Computed values

At the GGA-PBEsol level, rhombohedral Al5 B1 Hf3 (R32) shows a transverse speed of sound in a polycrystal of 2.872 km/s and an elastic Debye temperature of 377.5 K.
According to PBEsol+DMFT, ZrMoSe4 (P-6m2) (on the lattice of TiMoSe4) has a calculated band gap of 0.00 eV.
According to DFT-LDA, trigonal Mg1 S3 Zn2 (P3m1) (+0.5% (0001) biaxial strain) has a volume of 19.8 Å³ per atom.
According to PBEsol+D3(BJ), K2NiF4-type Ca2SiO4 (I4/mmm) (+2.4% uniaxial strain along [110], other dimensions held) has a calculated band gap of 4.27 eV.
At the HSE level, cubic Ag1 Rh2 Sn1 (Fm-3m) (remark: without LO-TO splitting) shows a top optical phonon of 202 cm⁻¹.
At the HSEsol level, tetragonal Ga1 Y3 Zn2 (P4/mmm) shows a volume of 22.3 Å³ per atom.
According to GGA-PBEsol, tetragonal B1 In1 Ir1 Ni2 (P4/mmm) has a density of states within about 0.4 eV of the Fermi level of 0.468 states/eV per atom.
At the GGA-PBEsol level, tetragonal Al1 Ca3 Cd2 (P4/mmm) (in the unit cell of Ca3Mg2Al) shows a density of states within about 0.2 eV of the Fermi level of 0.596 states/eV per atom, a Drude plasma energy (mean over directions) of 5.434 eV, a Drude plasma energy (in the basal plane) of 5.374 eV, a Drude plasma energy (along c) of 5.554 eV, a resistivity times mean free path, ρλ (mean over directions) of 12.77 10⁻¹⁶ Ω m² and a resistivity times mean free path, ρλ (in the basal plane) of 12.79 10⁻¹⁶ Ω m².
At the r²SCAN level, KPtO6I (P312) (-0.75% biaxial strain in the (11-20) plane) shows a strain normal to the (11-20) plane of 0.494 %.
At the rev-vdW-DF2 level, tetragonal Ca2 In1 Pt1 (P4/mmm) (remark: without LO-TO splitting) shows a top optical phonon of 226 cm⁻¹.
At the BEEF-vdW level, cubic Co3 S4 V1 (P-43m) shows a lowest optical phonon at the zone centre (negative if imaginary) of 112.4 cm⁻¹.
At the optB88-vdW level, orthorhombic ordered TiTaSi0.25Ge0.75 (Amm2) (+1.2% (100) biaxial strain) shows a density of states within about 0.4 eV of the Fermi level of 0.639 states/eV per atom.
At the r²SCAN level, rhombohedral Sc2 Si1 Te1 (R-3m) ((10-10) plane strained biaxially by +2%, remaining dimensions unchanged) shows a lowest optical phonon at the zone centre (negative if imaginary) of 116.7 cm⁻¹.
According to r²SCAN, rhombohedral caesium hexafluoroosmate(V) (R-3m) ([1-100]–[11-20] shear strain: +3.6%) has a largest spin moment on one atom of 1.674 μB, an energy relative to the unstrained cell of 0.754 meV/atom and a shear stress of 0.362 GPa.
According to r²SCAN+D3(BJ), tetragonal F1 H3 K4 (I4/mmm) (at 6 GPa) has a calculated band gap of 4.08 eV.
At the r²SCAN level, Sr2InTaO6 (Fm-3m) (remark: without LO-TO splitting) shows a top optical phonon of 877 cm⁻¹.
At the GGA-PBEsol level, monoclinic ordered Al0.5In0.5P0.25As0.75 (C2/m) (+3.6% (001) biaxial strain) shows a lowest optical phonon at the zone centre (negative if imaginary) of 43.95 cm⁻¹.
At the HSE level, rhombohedral As2 In5 N1 P2 (R3m) shows a volume of 24.6 Å³ per atom.
At the HSE level, orthorhombic Sb2 Sc3 Se1 (Immm) (under uniaxial strain of -2.4% in the [100] direction) shows a density of states within about 0.2 eV of the Fermi level of 0.291 states/eV per atom, an energy relative to the unstrained cell of 4.384 meV/atom and a uniaxial stress, positive in tension of -2.473 GPa.
According to DFT-LDA, tetragonal Mo2 Ru1 (P4/mmm) has a density of states within about 0.2 eV of the Fermi level of 1.325 states/eV per atom.
According to r²SCAN, triclinic Mg2 O5 S1 Sc1 W1 (P1) has a density of 5.246 g/cm³, a mean distance to the nearest neighbour of 2.028 Å, a lattice constant a of 5.255 Å, a lattice constant b of 5.418 Å, a lattice constant c of 5.566 Å and a mean distance from O to its 4 nearest neighbours of 2.145 Å.
At the TM level, orthorhombic Al2 B3 N5 (Imm2) (-2% (001) biaxial strain) shows a volume of 7.4 Å³ per atom.
At the CAM-B3LYP level, tetragonal Bi2 Br1 La1 O4 (P4/mmm) shows a lowest optical phonon at the zone centre (negative if imaginary) of 46.25 cm⁻¹.
At the rev-vdW-DF2 level, rhombohedral graphite (carbon) shows a lowest optical phonon at the zone centre (negative if imaginary) of 854.9 cm⁻¹.